First-principles data

1. monoclinic HfO2 [P21/c], -2.25% biaxial strain in the (001) plane, other dimensions held: GGA-PBEsol avg. NN distance rNN 2.035 Å, shortest Hf–neighbor distance in the first coordination shell 2.006 Å, longest Hf bond length in the first coordination shell 2.193 Å
2. VS2H [R3m], on the lattice of NbS2H: r2SCAN+D3(BJ) avg. NN distance rNN 2.183 Å, average distance from the V site to its 3 nearest neighbors 1.919 Å
3. Fe3CoNi4 [P4/mmm], on the lattice of Fe3CoPt4: GGA-PBEsol avg. NN distance rNN 2.633 Å, average distance from the Ni site to its 12 nearest neighbors 2.659 Å
4. MoTiTe4 [P2/m], on the lattice of HfTiTe4: r2SCAN+rVV10 avg. NN distance rNN 2.794 Å, average distance from the Mo site to its 6 nearest neighbors 2.801 Å
5. Ba4Zn3Al [Pmm2, No. 25], strained +2.25% in shear between [100] and [001]: r²SCAN avg. NN distance rNN 2.951 Å, shortest Zn–neighbor distance in the first coordination shell 2.480 Å, longest Zn bond length in the first coordination shell 2.501 Å
6. 2H delafossite silver aluminate, strained +6.75% in shear between [0001] and [11-20]: HSE avg. NN distance rNN 1.966 Å, shortest O–neighbor distance in the first coordination shell 1.920 Å, longest O bond length in the first coordination shell 2.105 Å
7. Pb2FeTaO6 [P4/mmm], -3.6% biaxial strain in the (110) plane, other dimensions held: r²SCAN (remark: not the ground state) avg. NN distance rNN 2.079 Å, shortest Fe–neighbor distance in the first coordination shell 1.957 Å, longest Fe bond length in the first coordination shell 1.969 Å
8. V2Rh3Pt [Cmmm], +4.5% shear strain between [010] and [001]: r²SCAN avg. NN distance rNN 2.594 Å, shortest Pt–neighbor distance in the first coordination shell 2.674 Å, longest Pt bond length in the first coordination shell 2.723 Å
9. corundum-type Mg4Ta2O9, (11-20)-plane biaxial strain: +3%, cell clamped out of plane: GGA-PBEsol avg. NN distance rNN 1.989 Å, shortest O–neighbor distance in the first coordination shell 1.913 Å, longest O bond length in the first coordination shell 2.265 Å
10. WRuIr2O8 [Cmm2], +3% uniaxial strain along [100], other dimensions held: r²SCAN avg. NN distance rNN 1.971 Å, shortest Ru–neighbor distance in the first coordination shell 1.971 Å, longest Ru bond length in the first coordination shell 2.067 Å
11. Pt2AuSn4 [R-3m, No. 166], (0001)-plane biaxial strain: +3%, cell clamped out of plane: r²SCAN avg. NN distance rNN 2.807 Å, shortest Sn–neighbor distance in the first coordination shell 2.760 Å, longest Sn bond length in the first coordination shell 3.020 Å
12. Y6AsBi3Sb2 [C2], +3% uniaxial strain along [100], other dimensions held: r²SCAN avg. NN distance rNN 3.061 Å, shortest Sb–neighbor distance in the first coordination shell 3.101 Å, longest Sb bond length in the first coordination shell 3.182 Å
13. Cd2Ta2O7 (cadmium pyrotantalate) [C2/m, No. 12], lattice parameters set to Ca2Ta2O7 values: HSE avg. NN distance rNN 1.943 Å, average distance from the Cd site to its 6 nearest neighbors 2.355 Å
14. Ba2MnMoO6 [I4/m, No. 87], lattice parameters set to Sr2MnMoO6 values: GGA-PBEsol (remark: doubtful) avg. NN distance rNN 2.084 Å, average distance from the Ba site to its 12 nearest neighbors 2.737 Å
15. Sr2Pt6Si [C2/m], +3% uniaxial strain along [100], other dimensions held: r²SCAN avg. NN distance rNN 2.595 Å, shortest Pt–neighbor distance in the first coordination shell 2.464 Å, longest Pt bond length in the first coordination shell 3.200 Å
16. In3Ga2AsSb4 [R3m], +1% biaxial strain in the (0001) plane, other dimensions held: r²SCAN avg. NN distance rNN 2.684 Å, shortest As–neighbor distance in the first coordination shell 2.471 Å, longest As bond length in the first coordination shell 2.722 Å
17. Ba3PbW2O6F8 [P1, No. 1], lattice parameters set to Ba3CaW2O6F8 values: r²SCAN avg. NN distance rNN 2.145 Å, average distance from the Pb site to its 8 nearest neighbors 2.639 Å
18. Sn4Se3Te [Pm], on the lattice of Ge4Se3Te: rev-vdW-DF2 avg. NN distance rNN 2.762 Å, average distance from the Sn site to its 3 nearest neighbors 2.807 Å
19. Zr5GaGe2 [I4/mcm], on the lattice of Zr5GaSn2: r²SCAN avg. NN distance rNN 2.876 Å, average distance from the Ge site to its 10 nearest neighbors 3.064 Å
20. Sr2Ca2SbBiSe [I4mm, No. 107], lattice parameters set to Ba2Ca2SbBiSe values: HSE avg. NN distance rNN 3.074 Å, avg. 1NN shell distance (Sr site) 3.829 Å
21. Pt4CuZn3 [I4/mmm], +3% biaxial strain in the (110) plane, other dimensions held: r²SCAN avg. NN distance rNN 2.707 Å, shortest Pt–neighbor distance in the first coordination shell 2.705 Å, longest Pt bond length in the first coordination shell 2.925 Å
22. AuCuIn2Se2Te2 [C2], on the lattice of AgCuIn2Se2Te2: r²SCAN avg. NN distance rNN 2.562 Å, average distance from the Au site to its 4 nearest neighbors 2.688 Å
23. Pb2Ti4O9F2 [C2/m, No. 12], (010)-plane biaxial strain: +2%, cell clamped out of plane: r²SCAN avg. NN distance rNN 2.006 Å, shortest O–neighbor distance in the first coordination shell 1.779 Å, longest O bond length in the first coordination shell 2.116 Å
24. ScNbRuIn [P4mm, No. 99], [100] axis strained by +1.6%, remaining dimensions unchanged: r²SCAN avg. NN distance rNN 2.813 Å, shortest Nb–neighbor distance in the first coordination shell 2.692 Å, longest Nb bond length in the first coordination shell 2.692 Å
25. HfZrW2Si2 [Amm2], on the lattice of HfTiW2Si2: r²SCAN avg. NN distance rNN 2.533 Å, average distance from the Zr site to its 10 nearest neighbors 2.811 Å
26. ordered Sn0.75Ge0.25O2 [Pmmm, No. 47], (010)-plane biaxial strain: +1%, cell clamped out of plane: r²SCAN avg. NN distance rNN 2.004 Å, shortest O–neighbor distance in the first coordination shell 1.935 Å, longest O bond length in the first coordination shell 2.141 Å
27. alpha-N [Pa-3], at 1 GPa: HSE06+D3 avg. NN distance rNN 1.101 Å, shortest N–neighbor distance in the first coordination shell 1.101 Å, longest N bond length in the first coordination shell 1.101 Å
28. Li3BiO4 [I-43m, No. 217], lattice parameters set to Li3NbO4 values: HSE avg. NN distance rNN 1.927 Å, average distance from the Bi site to its 3 nearest neighbors 1.972 Å
29. ordered Ta0.75Nb0.25N [Imm2, No. 44], (010)-plane biaxial strain: +1%, cell clamped out of plane: r²SCAN avg. NN distance rNN 2.237 Å, shortest Nb–neighbor distance in the first coordination shell 2.250 Å, longest Nb bond length in the first coordination shell 2.257 Å
30. Cd7Se3Te4 [R3m, No. 160], lattice parameters set to Cd7S3Te4 values: r²SCAN avg. NN distance rNN 2.689 Å, average distance from the Se site to its 4 nearest neighbors 2.655 Å
31. Ir3B2 [Imma], -1.5% uniaxial strain along [001], other dimensions held: r²SCAN avg. NN distance rNN 2.105 Å, shortest Ir–neighbor distance in the first coordination shell 2.056 Å, longest Ir bond length in the first coordination shell 2.307 Å
32. K3RbMgP2 [R3m], on the lattice of K3RbCdP2: r²SCAN avg. NN distance rNN 2.942 Å, average distance from the Mg site to its 2 nearest neighbors 2.376 Å